Calculated properties

crystal & space group & case & theory & remark & result \\
\hline
bare GaAs(110) surface & - & reaction N2H4 → NHNH2* + H* (dissociative adsorption), in-plane supercell area 1.35 nm² & RPBE//r²SCAN+rVV10 & r2SCAN+rVV10 missed its lab check on barriers & activation energy from the adsorbed state 1.99 eV; TS energy vs. separated reactants 1.29 eV; reverse barrier height Eb,rev 0.93 eV \\
the reaction Al(CH3)3* → Al(CH3)2* + CH3* on Al-terminated RuAl(100) precovered with 11.2 CO per nm² & - & 1.07 nm² cell & harmonic transition-state theory on rev-vdW-DF2 & this method missed its lab check on clean surfaces' barriers; the layer rearranges into a higher form than its reference, and a lower one may exist; an adsorbed state may be short-lived; the surface itself rearranges; the path may rise further; only an estimate, as no saddle converged & 300 °C reverse rate constant per site at unit coverages, log10(k/s⁻¹) -7.7 \\
gas-phase conversion of Ta(CH3)2Cl2F to Ta(CH3)Cl2F2 via protonolysis by HF with release of CH4 & - & - & ωB97X-D3(BJ) & - & first reactant's reacting Ta–C bond length 2.13 Å; Mayer's bond order for the reacting tantalum-carbon bond in the first-listed reactant 1.10; Ta partial charge in the first reactant (Hirshfeld scheme) 0.71 e; separation between the H and F atoms of the second reactant's reacting bond 0.93 Å; BO_Mayer(H–F) of the reacting bond in reactant 2 0.97 \\
gaseous CrO2Et2 & - & name: diethyldioxochromium & G0W0@ωB97X-D3(BJ)//ωB97X-D3(BJ) & not checked against measurements & EB of occupied level 1 (numbered from the HOMO, degenerate levels grouped) 10.3 eV; EB of occupied level 2 (numbered from the HOMO, degenerate levels grouped) 10.6 eV; EB of occupied level 3 (numbered from the HOMO, degenerate levels grouped) 10.9 eV; EB of occupied level 4 (numbered from the HOMO, degenerate levels grouped) 12.4 eV; EB of occupied level 5 (numbered from the HOMO, degenerate levels grouped) 12.5 eV; EB of occupied level 6 (numbered from the HOMO, degenerate levels grouped) 12.7 eV \\
gas-phase dissociative ionization e⁻ + MgCp(iPr) → MgCp + iPr⁺ + 2 e⁻ & - & - & r²SCAN-D4//ωB97X-D3(BJ) & not checked against measurements & 0 K thermochemical limit for the reaction 9.30 eV \\
reaction Ru(cymene)(chd)(g) + 5/2 (CH3)3CNH2(g) → Ru(s) + 47/4 C2H4(g) + 5/2 HCN(g) & - & chd: 1,3-cyclohexadiene, cymene: p-cymene & rev-vdW-DF2 & this method missed its lab check, putting depositions too far uphill & reaction energy (electronic) 13.32 eV; ΔG at 200 °C with each gas at 1 bar 3.55 eV; ΔG at 300 °C with each gas at 1 bar 1.75 eV; ΔG at 400 °C with each gas at 1 bar -0.03 eV \\
1.56 at.% Mn-substituted Ge (Fd-3m, impurity density 6.8×10²⁰ cm⁻³) & - & periodically doped with neutral impurities, r2SCAN cell parameters from before doping, excluding SOC, CB edge read at the L point & TASK on r²SCAN geometries & not checked against measurements; its carriers are neither clearly free nor bound; the valence band edge is ill-defined & E − E_VBM of the second-lowest minority-spin Mn d level in the conduction band, band average 3.05 eV; band bottom of the second-lowest minority spin Mn d resonance in the conduction band relative to EV 2.94 eV; upper edge of the second-lowest spin-minority Mn d level lying in the CB, above E_VBM 3.19 eV; fractional occupancy of the second-lowest Mn d-derived level in the conduction band, minority spin 0.0 %; Mn share of the second-lowest minority-spin Mn d level in the conduction band 39 % \\
wurtzite GaN & P63mc & Cd on Ga's site next to Zn on Ga's site, charge -1, spin 1/2, about C1 symmetry, nucleus: N with 2 Ga at 1.91 to 1.92 Å, 1 Zn at 2.01 Å and 1 Cd at 2.22 Å, with the most spin & PBEsol on HSE06 geometries & - & ¹⁴N Fermi contact hyperfine constant 11.8 MHz; ¹⁴N dipolar HFCC A_dip (A∥ = A_iso + 2A_dip) 17.1 MHz; ¹⁴N nuclear quadrupole coupling constant 2.28 MHz; ∫(ρ↑ − ρ↓) dV over the atom's Voronoi cell 0.363 electrons \\
association complex formed by WHF5 and BH3 in the gas phase before they exchange ligands to yield WH2F4 and BH2F & - & multiplicity: singlet & r²SCAN-D4//ωB97X-D3(BJ) & not checked against measurements & relative enthalpy at 298 K (vs. separated reactants) -128.8 kJ mol⁻¹ \\
bare Ir(111) & - & band of the antisymmetric deformation of CH3 bonded to N (mixed with the umbrella of CH3 bonded to N; the higher in wavenumber of 2 such; 16 modes per cell) at the reacting site after the step Ti(NMe2)4 → Ti(NMe2)3* + NMe2*, 1.0 nm² cell & r²SCAN+rVV10 & such values missed their lab check in r2SCAN+rVV10; the product may have lower forms & ν̃_harm of the band's lowest-wavenumber component 1406 cm^-1; harmonic wavenumber of the highest mode in the band 1495 cm^-1 \\
the reaction HCHO* → CH2* + O* on Mo(110) precovered with 12.5 CO per nm² & - & 1.12 nm² cell & optB88-vdW//rev-vdW-DF2 & not checked against measurements & reaction energy with each species adsorbed separately -1.12 eV \\
single Sb-for-Ti substitution 0.4 Å under the mixed Si–Ti termination of TiSi(210) & - & unit-cell axes b < c < a, Sb not retained on the lattice site & RPBE on rescaled rev-vdW-DF2 geometries & the same calculation in rev-vdW-DF2 missed its lab check on pure metals & ΔE_sub (Sb from SbH3(g) − 3/2 H2(g), Ti to Ti(s)) 0.98 eV; seg. energy (ref. like site at depth 5.1 Å, negative favors this site) -2.85 eV \\
O vacancy near the interface of amorphous HfO2 on one-layer MoS2 & - & d = 6.1 Å from interface 2 into a-HfO2, local coordination 3 × Hf & HSE06+D3(BJ) & one site in one model; not converged with the cell's size; a lower structure may be missing; this method missed its lab check & effective correlation energy U_eff at charge state +1 -0.56 eV \\
beta-Ga2O3 & C2/m, monoclinic & Li–F defect pair (LiGa–FO), charge +1, spin 1, on the Ga site with 4 O at a mean 1.84 Å and the O site with 3 Ga at a mean 1.91 Å, about Cs symmetry, nucleus: Li with 3 O at 1.83 to 1.93 Å and 1 F at 1.88 Å, part of the defect, 1.93 Å from the atom with the most spin & HSE06 & - & ⁷Li isotropic hyperfine coupling constant -2.99 MHz; lithium-7 axial hyperfine parameter (A∥ − a_iso)/2 -1.23 MHz; quadrupole coupling constant χ(⁷Li) 0.16 MHz; ∫(ρ↑ − ρ↓) dV over the atom's Voronoi cell -0.005 electrons; Ns↑ − Ns↓ in the atom's PAW sphere -0.001 electrons; spin-up minus spin-down p occupation in the atom's PAW sphere -0.002 electrons \\
amorphous In-Ga-Zn oxide (In:Ga:Zn = 2:1:3) & - & O atom (bonded to 1 In, 1 Ga and 2 Zn; 3.26 Å from the defect) at an O vacancy with one H 2.6 Å away (charge -1; as H on metal; the missing O was bonded to 3 In and 1 Zn; the metals nearest to the vacant site are In at 1.8 Å, Zn at 2.3 Å, In at 2.3 Å, In at 2.6 Å and Zn at 2.8 Å) & HSE06 on r²SCAN geometries & such values missed their lab check; a learned potential made the glass; it may ionize in a larger cell; metals trap two of the electrons, and in HSE06 such forms are almost never as stable as charge +1 & ¹⁷O C_Q 2.92 MHz \\
InAlP2 (space group P-4m2) in which Si replaces 6.25% of the In atoms (6.8×10²⁰ cm⁻³) & - & ordered alloy phase, periodic dopants in the neutral charge state, undoped r2SCAN lattice vectors, spin-orbit effects omitted & HSE06 on r²SCAN geometries & this method missed its lab check & computed doped-minus-undoped band gap difference using the host-like band edges -0.046 eV \\
amorphous Ga-Zn oxide (Ga:Zn = 2:1) & - & Ga atom (with a share of the trapped electrons; neighbours O at 1.88, 1.89 and 2.01 Å; nearest metal Zn at 2.39 Å; 3.34 Å from the defect) at interstitial H (charge -1; as a hydroxyl; nearest metals Ga at 2.5 Å, Zn at 2.6 Å, Ga at 2.7 Å, Zn at 2.7 Å and Zn at 2.9 Å) & r²SCAN & not checked against measurements; a learned potential made the glass; metals trap two of the electrons; includes a lasting rearrangement of the glass; without the cell's charged background, about 0.2 eV higher per unit of positive charge; with the core hole its sign may differ & Ga 1s binding energy shift without final-state effects, relative to the Ga average in the defect-free film -0.42 eV; Ga 1s binding energy shift in the initial-state approximation, relative to the same atom without the defect 0.05 eV \\
2H-phase MoS2 (P63/mmc) with 2% Re-for-Mo substitution (dopant concentration 3.7×10²⁰ cm⁻³) & - & layered bulk, periodic dopants (q = 0), undoped r2SCAN+rVV10 cell, w/o SOC & TASK on r²SCAN+rVV10 geometries & not checked against measurements; its carriers are neither clearly free nor bound & energy of the conduction valley at K relative to the valley between Γ and K (undoped host) -0.072 eV \\
c-BN & - & vacancy–Si defect pair (VN–SiB), charge 0, spin 1, about C3v symmetry, nucleus: B with 4 N at 1.55 to 1.58 Å, 2.65 Å from the atom with the most spin, mean of 6 alike & DD-PBE0 on HSE06 geometries & - & a_iso(¹¹B) 2.40 MHz; A_dip(¹¹B) (A∥ = A_iso + 2A_dip) 0.70 MHz; nuclear quadrupole coupling constant of ¹¹B 0.15 MHz; ∫(ρ↑ − ρ↓) dV over the atom's Voronoi cell 0.004 electrons \\
amorphous In-Ga-Zn oxide (In:Ga:Zn = 3:2:1) & - & Ga atom (bonded to 5 O at 1.87 to 2.11 Å), defect-free, quenched sample 7 & LAK on r²SCAN geometries & such values missed their lab check; a learned potential made the glass & C_Q(⁷¹Ga) -10.9 MHz \\
low-cristobalite SiO2(101) with 4.9 Si-H per square nanometre & - & etch step (*O)3SiH + HF(g) + H2O(g) → (*O)2SiHF + *OH + H2O(g) (HF breaking the Si-O back bond, with H2O as the proton's relay), A_cell = 1.63 nm² & RPBE//r²SCAN+rVV10 & r2SCAN+rVV10 missed its lab check on barriers & activation energy from the adsorbed state 1.15 eV; ETS (relative to separated reactants) 0.90 eV; E(TS) − E(adsorbed products) 0.53 eV \\
wurtzite ZnO & - & Se-on-O substitution (SeO), spin state with total moment 1 μB for defect charge +1 and 0 μB for defect charge 0 & DD-r²SCAN + one-dimensional multiphonon theory with HSE06 coupling & the carrier changes its orbital on the way; from an extrapolated curve; such values missed their lab check badly, and real capture can be far faster & hole-capture cross section of the 0 charge state at 300 K, direct multiphonon process 5.2e-15 cm² \\
AlN in the flat-layer P6_3/mmc-type hexagonal structure (planarity imposed), cation sites 6.25% occupied by Si and 2.08% vacant for charge neutrality & - & pinned to the wurtzite polymorph's (0001) surface mesh, biaxial in-plane strain of +2%, cation disorder from a single Al44Si3N48 SQS & HSE06 on r²SCAN+rVV10 geometries & not checked against measurements & energy relative to the wurtzite film 269.1 meV per formula unit \\
dissociation of adsorbed SiH2Cl2 into SiHCl2* and H* on the Ru/Si-terminated (110) surface of CsCl-type RuSi at an extra Si precoverage of 14.4 nm⁻² & - & slab cell with a surface area of 0.97 nm² & rev-vdW-DF2 & not checked against measurements; the surface itself rearranges & reaction energy with each species adsorbed separately -0.46 eV \\
single interstitial Co atom in a-SrTiO3 & - & net charge +1, mean of per-cell minimum-energy sites & r²SCAN & this method missed its lab check; a learned potential made the glass & NN distance around Co 1.89 Å \\
vacuum-separated HfO2 (101) slab containing 8 cation planes and constructed from the non-centrosymmetric orthorhombic structure (space group Pca2_1) & - & polar axis along c, 3 HCl adsorbed on each surface per 36 Å² cell & r²SCAN+rVV10 & not checked against measurements; it may have no barrier to the lower form; only metastable & average Bader charge per cation in cation layer 7 from the P+ surface 2.68 e; average Bader charge per cation in cation layer 8 from the P+ surface 2.60 e \\
cubic C & Fd-3m, cubic & substitutional Na dopant (NaC), μ_tot(q = +1) = 2 μB, μ_tot(q = 0) = 3 μB, q = +1 in a metastable atomic configuration & r²SCAN & may be a broken-symmetry spin state & mass-weighted atomic displacement between the relaxed +1 and 0 charge states 0.24 amu^½ Å; maximum atomic displacement between charge states +1 and 0 0.03 Å \\
subsurface interstitial N under the Sc-terminated ScSi(010) surface & - & axes c < a < b, the most weakly bound atom of an adsorbed layer of 5.2 N atoms/nm² (3 per cell), with the others left on the surface, most stable site up to 2.15 Å deep & rev-vdW-DF2 & - & vertical position of N above the clean surface's outermost atoms -1.00 Å; distance between N and the closest Si atom 1.75 Å; distance between N and the closest Sc atom 2.06 Å; minimum separation between this N and the remaining N adatoms 2.67 Å; AIM atomic charge q_N -2.05 e \\
H diffusion toward the bulk at the Si-terminated Mo3Si(110) surface & - & at 10.3 H nm⁻² (7 in the cell), for the most weakly bound atom with the others left on the surface: lowest-energy site within 2.15 Å → lowest-energy site 2.15 to 4.3 Å deep, tunneling ignored & RPBE + harmonic transition-state theory on rescaled rev-vdW-DF2 geometries and vibrations & not checked against measurements & log10 of the rate coefficient in 1/s at 200 °C 5.0; log10 of the rate coefficient in 1/s at 300 °C 6.4; log10 of the rate coefficient in 1/s at 400 °C 7.5 \\
gallium zinc oxide (amorphous, 1 Ga per 1 Zn) & - & O atom (neighbours Ga at 1.81 Å (which has 4 O), Zn at 1.93 Å (4 O), Zn at 1.98 Å (5 O); 3.11 Å from the defect) at an O vacancy holding one H (charge -1; as H on metal; the missing O was bonded to 2 Ga and 1 Zn; nearest metals Zn at 1.7 Å, Ga at 1.9 Å, Zn at 2.5 Å, Zn at 3.0 Å and Ga at 3.1 Å) & LAK ΔSCF on r²SCAN geometries & not checked against measurements; a learned potential made the glass; metals trap two of the electrons; includes a lasting rearrangement of the glass; without the cell's charged background, about 0.2 eV higher per unit of positive charge & O 1s chemical shift in binding energy, referenced to the average of all O sites in the defect-free film -0.63 eV \\
monoclinic ZrO2 & - & Si–Si defect pair (SiZr–SiZr), charge +1, spin 1/2, about C1 symmetry, nucleus: Si with 6 O at 1.77 to 1.90 Å, part of the defect, 5.01 Å from the atom with the most spin & r²SCAN on HSE06 geometries & - & ∫(ρ↑ − ρ↓) dV over the atom's Voronoi cell 0.000 electrons \\
In2O3 (Ia-3) with Tl on 1.56% of the In sites (4.8×10²⁰ cm⁻³) & - & periodic array of neutral dopants, site beside 6 O, at the undoped r2SCAN lattice, site symmetry 2, no spin-orbit coupling & LAK on r²SCAN geometries & not checked against measurements; another form is close in energy, and other methods may prefer it & energy shift of the top of the valence band on doping, with the cores of the host atoms lined up 0.004 eV; Bloch character retained by the valence band edge 99 %; Tl character of the VBM 0.9 %; CBM energy of the doped crystal relative to the pristine CBM, after alignment at the host cores -0.040 eV; remaining spectral weight at the bottom of the conduction band 99 %; Tl-projected weight of the conduction-band edge 2.4 % \\